Simulation summary

Formula & Case & Method & Remark & Result \\
\hline
the aqueous cleavage of the Al-O bond of Al(OH)2(H2O)-OSi(OH)3 (a cluster model of a silicate of Al) by HBr & 3 further explicit waters, etchant at 1 mol/L, its parts already together, a path on which the metal first binds the new group & ωB97M-V/SMD//B3LYP-D4 & this method missed its lab check; includes the metal's uptake of water; the metal may hold too few waters; forms with a further bridge, which can be much lower, were left out & free energy of the pre-reaction complex with respect to the isolated reactants at 25 °C -34.3 kJ/mol; free energy of activation from the separated reactants to the first transition state at 25 °C (Al–Br bond formation with 3 hydrogen transfers) 12.4 kJ/mol; ΔG of the intermediate vs. separated reactants (bond intact, new ligand other than H2O on the metal, 25 °C) 12.3 kJ/mol; ΔG‡(TS2) with respect to the separated reactants for Al–O bond scission at 25 °C 25.9 kJ/mol; ΔG of the product complex vs. separated reactants (25 °C) 6.7 kJ/mol \\
aqueous oxidation of the Ge-Ge bond of GeH3-GeH3 (a cluster model of germanium) by peracetic acid & concerted oxidation with 3 additional explicit waters, etchant concentration 1 mol L⁻¹ & PBE0-D3(BJ)/SMD//B3LYP-D4 & this method missed its lab check & free energy of the pre-reaction complex with respect to the isolated reactants at 25 °C 22.2 kJ/mol; Gibbs energy of the transition state relative to the separated reactants (2 Ge-O bonds form, Ge-Ge breaks and O-O breaks, 25 °C) 133.3 kJ/mol; ΔG of the product complex vs. separated reactants (25 °C) -320.5 kJ/mol \\
the aqueous cleavage of the Hf-O bond of Hf(OH)3-OAl(OH)2(H2O) (a cluster model of doped or mixed HfO2) by H2O2 (keeping its O-O bond) & 3 further explicit waters, etchant at 1 mol/L, a path on which the metal first binds the new group & PBE0-D3(BJ)/SMD//B3LYP-D4 & this method missed its lab check; includes the metal's uptake of water; the metal may hold too few waters; forms with a further bridge, which can be much lower, were left out & free energy of the pre-reaction complex with respect to the isolated reactants at 25 °C -71.2 kJ/mol; Gibbs energy of activation Δ‡G for TS1 measured from the isolated reactants (formation of the Hf-O bond, 25 °C) -29.0 kJ/mol; free energy of intermediate 1 (bond not yet cleaved, new ligand other than water bound to the metal) at 25 °C with respect to the separated reactants -57.1 kJ/mol; G_rel of the 2nd TS (H transfer, 25 °C, reference: reactants at infinite separation) -46.9 kJ/mol; relative free energy of the bond-intact second intermediate bearing a new non-aqua ligand on the metal (25 °C, sum of isolated reactants set to zero) -75.5 kJ/mol; G(TS3) − G(separated reactants) at 25 °C for forming the Hf–O bond with 3 H transfers -53.6 kJ/mol \\
aqueous cleavage of the Si-O bond of Si(CH2Cl)(OH)2-OSiH3 (a cluster model of a low-k film or a silane's monolayer) by water (helped by H3PO4) & 3 additional explicit water molecules, 1 M etchant, associative mechanism & ωB97M-V/SMD//B3LYP-D4 & this method missed its lab check & free energy of the pre-reaction complex with respect to the isolated reactants at 25 °C 16.6 kJ/mol; relative Gibbs energy of the intermediate adduct (25 °C, separated reactants taken as zero) 90.8 kJ/mol; ΔG of the product complex vs. separated reactants (25 °C) 34.9 kJ/mol \\
Si-H bond cleavage in Si(GeH3)(SiH3)(OH)-H (SiGe cluster model) by aqueous OH⁻ & 3 additional explicit water molecules, 1 M etchant, associative mechanism & LC-ωPBE-D3(BJ)/SMD//B3LYP-D4 & this method missed its lab check & free energy of the pre-reaction complex with respect to the isolated reactants at 25 °C -9.7 kJ/mol; G(TS1) − G(separated reactants) for Si–O bond formation with H transfer at 25 °C 39.6 kJ/mol; relative Gibbs energy of the intermediate adduct (25 °C, separated reactants taken as zero) 13.3 kJ/mol; G_TS2 − ΣG(isolated reactants) at 25 °C (cleavage of the Si–H bond accompanied by 2 H transfers) 45.1 kJ/mol; ΔG of the product complex vs. separated reactants (25 °C) -77.1 kJ/mol \\
wet-chemical oxidation of the Ge-Si bond in native-oxide-capped SiGe (Ge(OSiH3)2(SiH3)-SiH3 cluster) by aqueous H2O2 & 3 more waters included explicitly, 1 mol dm⁻³ etchant, oxidation proceeds stepwise & LC-ωPBE-D3(BJ)/SMD//B3LYP-D4 & this method missed its lab check & free energy of the pre-reaction complex with respect to the isolated reactants at 25 °C 22.7 kJ/mol; Gibbs energy of the first transition state relative to the separated reactants (Si-O forms, Ge-Si breaks and H transfer, 25 °C) 108.9 kJ/mol; G_rel of the intermediate (bond cleaved without replacement, T = 25 °C, isolated reactants as zero) 84.5 kJ/mol; Gibbs energy of the second transition state relative to the separated reactants (Ge-O forms, O-O breaks and 2 H transfers, 25 °C) 114.1 kJ/mol; ΔG of the product complex vs. separated reactants (25 °C) -422.6 kJ/mol \\
the aqueous cleavage of the Si-C bond of SiF3-CH3 (a cluster model of a low-k organosilicate) by HF & 1 further explicit water, etchant at 1 mol/L, associative path & PBE0-D3(BJ)/SMD//B3LYP-D4 & this method missed its lab check & free energy of the pre-reaction complex with respect to the isolated reactants at 25 °C 28.2 kJ/mol; relative Gibbs energy of the intermediate adduct (25 °C, separated reactants taken as zero) 54.5 kJ/mol; Gibbs energy of the second transition state relative to the separated reactants (Si-O forms, Si-C breaks and H transfer, 25 °C) 143.1 kJ/mol; ΔG of the product complex vs. separated reactants (25 °C) -45.4 kJ/mol \\
acid hydrolysis of the In–N bond in the InN cluster model In(OH)F(H2O)-NHIn(OH)2(H2O) by aqueous H3O⁺ & 3 extra explicit H2O, [etchant] = 1 M, hydrolysis pathway & r²SCAN-D4/SMD//B3LYP-D4 & this method missed its lab check; includes the metal's uptake of water; the metal may hold too few waters; forms with a further bridge, which can be much lower, were left out & free energy of the pre-reaction complex with respect to the isolated reactants at 25 °C -74.1 kJ/mol; Gibbs energy of the transition state relative to the separated reactants (In-N breaks and 2 H transfers, 25 °C) -3.3 kJ/mol; ΔG of the product complex vs. separated reactants (25 °C) -66.6 kJ/mol \\
the aqueous oxidation of the Ge-Si bond of GeH-Si at a corner of a ten-atom cage cut from silicon and capped with H, as on a (111) face, with Si elsewhere (a cluster model of SiGe) by H2O2 & 3 further explicit waters, etchant at 1 mol/L, multistep oxidation & LC-ωPBE-D3(BJ)/SMD//B3LYP-D4 & this method missed its lab check & free energy of the pre-reaction complex with respect to the isolated reactants at 25 °C 24.7 kJ/mol; Gibbs energy of the uncleaved intermediate referenced to infinitely separated reactants at 25 °C 107.1 kJ/mol; Gibbs energy of the second transition state relative to the separated reactants (Ge-O forms, Ge-Si breaks, O-O breaks and 2 H transfers, 25 °C) 146.4 kJ/mol; ΔG of the product complex vs. separated reactants (25 °C) -368.1 kJ/mol \\
Si–O bond cleavage in the silicon oxynitride cluster model Si(NHSiH3)2(OH)-OSiH3 by HF2⁻ in aqueous solution & 3 additional explicit water molecules, 1 M etchant, associative mechanism & ωB97M-V/C-PCM//B3LYP-D4 & this method missed its lab check & free energy of the pre-reaction complex with respect to the isolated reactants at 25 °C 22.6 kJ/mol; Gibbs energy of activation Δ‡G for TS1 measured from the isolated reactants (formation of the Si-F bond, 25 °C) 47.5 kJ/mol; relative Gibbs energy of the intermediate adduct (25 °C, separated reactants taken as zero) 31.8 kJ/mol; Gibbs free energy of TS2 (Si–O bond cleavage with H transfer) relative to the separated reactants at 25 °C 51.9 kJ/mol; ΔG of the product complex vs. separated reactants (25 °C) 11.2 kJ/mol \\
NH3-assisted hydrolysis of the Si–N bond in the silicon nitride cluster model Si(OH)3-N(SiH3)2 in aqueous solution & 3 additional explicit water molecules, 1 M etchant, associative mechanism & r²SCAN-D4/SMD//B3LYP-D4 & this method missed its lab check & free energy of the pre-reaction complex with respect to the isolated reactants at 25 °C -1.5 kJ/mol; G(TS1) − G(separated reactants) for Si–O bond formation with H transfer at 25 °C 48.5 kJ/mol; relative Gibbs energy of the intermediate adduct (25 °C, separated reactants taken as zero) 39.8 kJ/mol; Gibbs free energy of TS2 (Si–N bond cleavage with H transfer) relative to the separated reactants at 25 °C 59.6 kJ/mol; ΔG of the product complex vs. separated reactants (25 °C) -14.1 kJ/mol \\
aqueous-phase scission of the germanium–silicon bond in GeH(SiH3)(OH)-SiH3 (a molecular model for SiGe) by the OH⁻ ion & 3 additional explicit water molecules, 1 M etchant, associative mechanism & PBE0-D3(BJ)/SMD//B3LYP-D4 & this method missed its lab check & free energy of the pre-reaction complex with respect to the isolated reactants at 25 °C 7.6 kJ/mol; G(TS1) − G(separated reactants) for Ge–O bond formation with H transfer at 25 °C 38.8 kJ/mol; Gibbs free energy of the first intermediate (adduct) relative to the separated reactants at 25 °C 37.0 kJ/mol; ΔG‡(TS2) with respect to the separated reactants for Ge–Si bond scission at 25 °C 84.0 kJ/mol; G_rel of intermediate 2 after bond scission and attachment of a new group to the center (25 °C, reference: separated reactants) 77.9 kJ/mol; free energy of the H-transfer transition state TS3 relative to the isolated reactants at 25 °C 83.5 kJ/mol \\
the aqueous cleavage of the In-O bond of In(OH)2(H2O)-OSn(OH)3 (a cluster model of an oxide of In, Ga, Zn or Sn, such as IGZO or ITO) by H3PO4 & 3 further explicit waters, etchant at 1 mol/L, a path on which the metal first binds the new group & ωB97M-V/C-PCM//B3LYP-D4 & this method missed its lab check; includes the metal's uptake of water; the metal may hold too few waters; forms with a further bridge, which can be much lower, were left out & free energy of the pre-reaction complex with respect to the isolated reactants at 25 °C -68.8 kJ/mol; ΔG of the intermediate vs. separated reactants (bond intact, new ligand other than H2O on the metal, 25 °C) -125.4 kJ/mol; ΔG‡(TS2) with respect to the separated reactants for In–O bond scission at 25 °C -95.6 kJ/mol; ΔG of the product complex vs. separated reactants (25 °C) -86.0 kJ/mol \\
aqueous cleavage of the Si-O bond of Si(CH3)3-OSi(OH)3 (a cluster model of a silylated oxide or low-k film) by HCl & reactants plus 3 explicit H2O, preformed etchant complex conc. 1 M, direct non-adduct route & PBE0-D3(BJ)/SMD//B3LYP-D4 & this method missed its lab check & free energy of the pre-reaction complex with respect to the isolated reactants at 25 °C 8.0 kJ/mol; transition-state free energy relative to infinitely separated reactants at 25 °C (Si–Cl bond forms as Si–O bond breaks, with H transfer) 104.9 kJ/mol; ΔG of the product complex vs. separated reactants (25 °C) 44.7 kJ/mol \\
the aqueous cleavage of the Si-Si bond of SiH(OH)-Si on an edge of a ten-atom cage cut from silicon and capped with H, as on a (100) face (a cluster model of silicon) by water & 3 further explicit waters, in pure water, direct path with no adduct & ωB97M-V/SMD//B3LYP-D4 & this method missed its lab check & free energy of the pre-reaction complex with respect to the isolated reactants at 25 °C 12.3 kJ/mol; Gibbs energy of the first transition state relative to the separated reactants (Si-O forms, Si-Si breaks and 2 H transfers, 25 °C) 75.6 kJ/mol; ΔG(separated reactants → intermediate) at 25 °C, with the bond cleaved and a new substituent on the central atom 70.0 kJ/mol; relative Gibbs energy of TS2 (2 H transfers, 25 °C, separated reactants = 0) 78.9 kJ/mol; ΔG of the product complex vs. separated reactants (25 °C) -66.2 kJ/mol \\
Si–Si bond cleavage in the SiGeSn cluster model Si(SiH3)(SnH3)(OH)-SiH3 by F⁻ in aqueous solution & 3 additional explicit water molecules, 1 M etchant, associative mechanism & r²SCAN-D4/SMD//B3LYP-D4 & this method missed its lab check & free energy of the pre-reaction complex with respect to the isolated reactants at 25 °C 14.1 kJ/mol; Gibbs energy of activation Δ‡G for TS1 measured from the isolated reactants (formation of the Si-F bond, 25 °C) 36.4 kJ/mol; Gibbs free energy of the first intermediate (adduct) relative to the separated reactants at 25 °C 14.2 kJ/mol; Gibbs free energy of TS2 (Si–Si bond cleavage) relative to the separated reactants at 25 °C 74.5 kJ/mol; G_rel of intermediate 2 after bond scission and attachment of a new group to the center (25 °C, reference: separated reactants) 56.1 kJ/mol; free energy of the H-transfer transition state TS3 relative to the isolated reactants at 25 °C 48.6 kJ/mol \\
aqueous cleavage of the Si-As bond of SiH2(OH)-AsH2 (a cluster model of arsenic-doped silicon) by water & in neat water with 3 additional explicit waters, direct route without adduct formation & DLPNO-CCSD(T)/CBS//B3LYP-D4 plus ωB97M-V/SMD solvation & this method missed its lab check & free energy of the pre-reaction complex with respect to the isolated reactants at 25 °C 17.2 kJ/mol; ΔG‡(TS1) from separated reactants for Si–O formation, Si–As cleavage and H transfer at 25 °C 84.5 kJ/mol; ΔG(separated reactants → intermediate) at 25 °C, with the bond cleaved and a new substituent on the central atom 59.1 kJ/mol; ΔG of the product complex vs. separated reactants (25 °C) -55.0 kJ/mol \\
H3PO4-assisted hydrolysis of the Si–N bond in the silicon nitride cluster model Si(NH2)3-NHSiF3 in aqueous solution & 3 additional explicit water molecules, 1 M etchant, associative mechanism & ωB97M-V/C-PCM//B3LYP-D4 & this method missed its lab check & free energy of the pre-reaction complex with respect to the isolated reactants at 25 °C 10.0 kJ/mol; Gibbs energy of activation Δ‡G for TS1 measured from the isolated reactants (formation of the Si-O bond, 25 °C) 24.9 kJ/mol; Gibbs free energy of the first intermediate (adduct) relative to the separated reactants at 25 °C 13.6 kJ/mol; relative Gibbs energy of the adduct INT2 (25 °C, separated reactants as zero) 23.0 kJ/mol; Gibbs free energy of the third intermediate (adduct) relative to the separated reactants at 25 °C -31.9 kJ/mol; relative Gibbs energy of intermediate 4 (adduct, 25 °C, separated reactants taken as zero) 29.7 kJ/mol \\
combined attack of HF and H3O⁺ on a Sc(OH)2(H2O)-NHSc(OH)2(H2O) cluster representing ScN with Sc–N bond rupture in aqueous medium & via initial addition of the incoming ligand to the metal, 1 M etchant as a preformed complex, 3 added explicit waters & r²SCAN-D4/SMD//B3LYP-D4 & this method missed its lab check; includes the metal's uptake of water; the metal may hold too few waters; forms with a further bridge, which can be much lower, were left out & free energy of the pre-reaction complex with respect to the isolated reactants at 25 °C -145.0 kJ/mol; Gibbs energy of activation Δ‡G for TS1 measured from the isolated reactants (formation of the Sc-F bond, 25 °C) -107.6 kJ/mol; ΔG of the intermediate vs. separated reactants (bond intact, new ligand other than H2O on the metal, 25 °C) -172.6 kJ/mol; ΔG of the product complex vs. separated reactants (25 °C) -204.2 kJ/mol \\
the aqueous cleavage of the B-O bond of B(OH)2-OPO(OH)2 (a cluster model of borophosphosilicate glass) by water (helped by H3PO4) & 3 further explicit waters, etchant at 1 mol/L, associative path & LC-ωPBE-D3(BJ)/SMD//B3LYP-D4 & this method missed its lab check & free energy of the pre-reaction complex with respect to the isolated reactants at 25 °C -5.6 kJ/mol; Gibbs energy of activation Δ‡G for TS1 measured from the isolated reactants (formation of the B-O bond, 25 °C) 20.1 kJ/mol; Gibbs free energy of the first intermediate (adduct) relative to the separated reactants at 25 °C -17.9 kJ/mol; relative Gibbs energy of the adduct INT2 (25 °C, separated reactants as zero) -7.7 kJ/mol; ΔG(TS3, B–O cleavage) vs. separated reactants at 25 °C 17.1 kJ/mol; ΔG of the product complex vs. separated reactants (25 °C) -24.4 kJ/mol \\
aqueous cleavage of the Ge-O bond of Ge(OH)3-OSiH3 (a cluster model of SiGe's oxide) by two HF & associative mechanism, 3 additional explicit waters, preformed etchant complex at 1 mol/L & ωB97M-V/C-PCM//B3LYP-D4 & this method missed its lab check & free energy of the pre-reaction complex with respect to the isolated reactants at 25 °C 38.5 kJ/mol; G(TS1) − G(separated reactants) for Ge–F bond formation with H transfer at 25 °C 44.6 kJ/mol; Gibbs free energy of the first intermediate (adduct) relative to the separated reactants at 25 °C 24.3 kJ/mol; relative Gibbs energy of TS2 (2 H transfers, 25 °C, separated reactants = 0) 29.5 kJ/mol; relative Gibbs energy of the adduct INT2 (25 °C, separated reactants as zero) 1.6 kJ/mol; Gibbs free energy of TS3 (Ge–F bond formation with H transfer) relative to the separated reactants at 25 °C 46.1 kJ/mol \\
the aqueous cleavage of the Si-O bond of Si(OH)2F-OSi(OH)3 (a cluster model of SiO2) by H3PO4 & 3 further explicit waters, etchant at 1 mol/L, associative path & ωB97M-V/SMD//B3LYP-D4 & this method missed its lab check & free energy of the pre-reaction complex with respect to the isolated reactants at 25 °C 16.7 kJ/mol; Gibbs energy of activation Δ‡G for TS1 measured from the isolated reactants (formation of the Si-O bond, 25 °C) 33.8 kJ/mol; Gibbs free energy of the first intermediate (adduct) relative to the separated reactants at 25 °C 30.3 kJ/mol; G_rel of the 2nd TS (H transfer, 25 °C, reference: reactants at infinite separation) 51.5 kJ/mol; relative Gibbs energy of the adduct INT2 (25 °C, separated reactants as zero) 47.2 kJ/mol; ΔG(TS3, Si–O cleavage) vs. separated reactants at 25 °C 51.1 kJ/mol \\
aqueous reaction of HF with the hydrogen-terminated Si10 cage that cleaves the SiH2-Si bond at an edge site representing the (100) surface & explicit solvation by 3 extra waters, 1 molar etchant, direct channel, not via an adduct & PBE0-D3(BJ)/SMD//B3LYP-D4 & this method missed its lab check & free energy of the pre-reaction complex with respect to the isolated reactants at 25 °C 25.0 kJ/mol; G(TS) − G(separated reactants) at 25 °C for forming Si-F, breaking Si-Si and transferring 3 H 114.3 kJ/mol; ΔG of the product complex vs. separated reactants (25 °C) 0.8 kJ/mol \\
the aqueous cleavage of the Si-Ge bond of SiH(GeH3)(OH)-GeH3 (a cluster model of SiGe) by OH⁻ & 3 further explicit waters, etchant at 1 mol/L, associative path & ωB97M-V/SMD//B3LYP-D4 & this method missed its lab check & free energy of the pre-reaction complex with respect to the isolated reactants at 25 °C -14.5 kJ/mol; G(TS1) − G(separated reactants) for Si–O bond formation with H transfer at 25 °C 37.3 kJ/mol; Gibbs free energy of the first intermediate (adduct) relative to the separated reactants at 25 °C 0.3 kJ/mol; ΔG‡(TS2) with respect to the separated reactants for Si–Ge bond scission at 25 °C 5.8 kJ/mol; G_rel of intermediate 2 after bond scission and attachment of a new group to the center (25 °C, reference: separated reactants) -31.1 kJ/mol; free energy of the H-transfer transition state TS3 relative to the isolated reactants at 25 °C -14.3 kJ/mol \\
aqueous-phase scission of the silicon–germanium bond in SiH(GeH3)F-GeH3 (a molecular model for SiGe) by the OH⁻ ion & 3 additional explicit water molecules, 1 M etchant, associative mechanism & PBE0-D3(BJ)/SMD//B3LYP-D4 & this method missed its lab check & free energy of the pre-reaction complex with respect to the isolated reactants at 25 °C 41.1 kJ/mol; Gibbs free energy of the first intermediate (adduct) relative to the separated reactants at 25 °C -18.5 kJ/mol; ΔG‡(TS2) with respect to the separated reactants for Si–Ge bond scission at 25 °C -7.6 kJ/mol; G_rel of intermediate 2 after bond scission and attachment of a new group to the center (25 °C, reference: separated reactants) -13.0 kJ/mol; free energy of the H-transfer transition state TS3 relative to the isolated reactants at 25 °C -12.3 kJ/mol; ΔG of the product complex vs. separated reactants (25 °C) -84.1 kJ/mol \\
the aqueous cleavage of the Si-N bond of Si(NH2)2(OH)-NH2 (a cluster model of silicon nitride) by F⁻ & 3 further explicit waters, etchant at 1 mol/L, associative path & DLPNO-CCSD(T)/CBS//B3LYP-D4 plus ωB97M-V/SMD solvation & this method missed its lab check & free energy of the pre-reaction complex with respect to the isolated reactants at 25 °C 18.0 kJ/mol; Gibbs energy of activation Δ‡G for TS1 measured from the isolated reactants (formation of the Si-F bond, 25 °C) 65.6 kJ/mol; Gibbs free energy of the first intermediate (adduct) relative to the separated reactants at 25 °C 42.8 kJ/mol; G_rel of the 2nd TS (H transfer, 25 °C, reference: reactants at infinite separation) 49.9 kJ/mol; relative Gibbs energy of the adduct INT2 (25 °C, separated reactants as zero) 37.6 kJ/mol; ΔG‡ for Si-N cleavage with H transfer via TS3 measured from the separated reactants at 25 °C 42.1 kJ/mol \\
Ge-Ge scission by H2F3⁻(aq) (Ge model cluster: GeH2(GeH3)-GeH3) & explicit solvation by 3 extra waters, 1 molar etchant, direct channel, not via an adduct & ωB97M-V/C-PCM//B3LYP-D4 & this method missed its lab check & free energy of the pre-reaction complex with respect to the isolated reactants at 25 °C 44.2 kJ/mol; G(TS) − G(separated reactants) at 25 °C for forming Ge-F, breaking Ge-Ge and transferring 3 H 167.5 kJ/mol; ΔG of the product complex vs. separated reactants (25 °C) 41.1 kJ/mol \\
Si-Ge oxidation reaction of Si(SiH3)2(OH)-GeH3 (a molecular model of SiGe) with aqueous peroxyacetic acid & 3 more waters included explicitly, 1 mol dm⁻³ etchant, oxidation proceeds stepwise & PBE0-D3(BJ)/SMD//B3LYP-D4 & this method missed its lab check & free energy of the pre-reaction complex with respect to the isolated reactants at 25 °C 15.4 kJ/mol; free energy of activation from the separated reactants to the first transition state at 25 °C (Si–O bond formation with 2 hydrogen transfers) 76.9 kJ/mol; relative Gibbs energy of the intermediate adduct (25 °C, separated reactants taken as zero) 69.9 kJ/mol; relative free energy ΔG of transition state 2 (Ge–O formation with rupture of Si–Ge and O–O) at 25 °C with the separated reactants taken as zero 79.8 kJ/mol; ΔG of the product complex vs. separated reactants (25 °C) -416.7 kJ/mol \\
aqueous cleavage of the Si-O bond of Si(OH)-O at a bridgehead of the cage Si(OSiH2O)3SiH (a cluster model of SiO2) by H3PO4 & 3 additional explicit water molecules, 1 M etchant, associative mechanism & ωB97M-V/C-PCM//B3LYP-D4 & this method missed its lab check & free energy of the pre-reaction complex with respect to the isolated reactants at 25 °C 20.7 kJ/mol; Gibbs energy of activation Δ‡G for TS1 measured from the isolated reactants (formation of the Si-O bond, 25 °C) 60.5 kJ/mol; relative Gibbs energy of the intermediate adduct (25 °C, separated reactants taken as zero) 53.1 kJ/mol; Gibbs free energy of TS2 (Si–O bond cleavage with H transfer) relative to the separated reactants at 25 °C 78.5 kJ/mol; ΔG of the product complex vs. separated reactants (25 °C) 24.2 kJ/mol \\
aqueous Ge–H oxidation of Ge, modeled by the cluster GeH(GeH3)2-H, with HO2⁻ as the oxidizing agent & concerted oxidation with 4 additional explicit waters, etchant concentration 1 mol L⁻¹ & ωB97M-V/C-PCM//B3LYP-D4 & this method missed its lab check & free energy of the pre-reaction complex with respect to the isolated reactants at 25 °C 25.7 kJ/mol; ΔG of the product complex vs. separated reactants (25 °C) -336.4 kJ/mol \\
the aqueous oxidation of the Ge-Si bond of Ge(SiH3)(OH)2-SiH3 (a cluster model of SiGe) by HO2⁻ & 1 further explicit water, etchant at 1 mol/L, multistep oxidation & PBE0-D3(BJ)/SMD//B3LYP-D4 & this method missed its lab check; with so few waters the separated reactants lie too high, so the etchant seems too reactive & free energy of the pre-reaction complex with respect to the isolated reactants at 25 °C 2.0 kJ/mol; Gibbs energy of activation Δ‡G for TS1 measured from the isolated reactants (formation of the Si-O bond, 25 °C) 13.9 kJ/mol; free energy ΔG of the first reaction intermediate (scissile bond intact) relative to the separate reactants at 25 °C -15.8 kJ/mol; Gibbs energy of the second reaction intermediate referenced to the infinitely separated reactants (after bond scission, with no group in its place, 25 °C) -15.3 kJ/mol; Gibbs energy of the third transition state relative to the separated reactants (Ge-O forms and O-O breaks, 25 °C) 15.4 kJ/mol; ΔG of the product complex vs. separated reactants (25 °C) -447.8 kJ/mol \\
aqueous H2O2 oxidation of the Si–H bond in the SiGe model cluster SiH2(GeH3)–H & 3 more waters included explicitly, 1 mol dm⁻³ etchant, oxidation proceeds stepwise & LC-ωPBE-D3(BJ)/SMD//B3LYP-D4 & this method missed its lab check & free energy of the pre-reaction complex with respect to the isolated reactants at 25 °C 29.0 kJ/mol; relative Gibbs energy of the intermediate adduct (25 °C, separated reactants taken as zero) 106.0 kJ/mol; relative free energy ΔG of transition state 2 (H–O formation with rupture of Si–H and O–O) at 25 °C with the separated reactants taken as zero 160.8 kJ/mol; ΔG of the product complex vs. separated reactants (25 °C) -393.6 kJ/mol \\